formula, case, method, remark, "binding energy (positive if bound) relative to interstitial F 8.9 Å into the GaAs, Fermi level at mid-gap of GaAs [eV]", "energy gained by moving F from an interstitial site 8.9 Å into GaAs to the bound site, E_F at the conduction-band edge of GaAs [eV]"
As dangling bond (backed by two Ga and one As) with added F near the interface of Al2O3 on As-terminated GaAs(001), "in the GaAs layer, 1.2 Å from its lower arsenic-terminated (001) boundary with Al2O3 (interface 2)", HSE06, "one site in one model; the site was built around H, so may be tight; a lower structure may be missing; the passivant doesn't stay bonded at the defect; the defect moves or rebonds away from this site; its depth differs with its charge; not checked against measurements", 1.46, 1.46